Within r2SCAN, Lu2Sc2CS3 in Cmmm is found to have an average distance between Lu and its 6 nearest neighbours of 2.609 Å.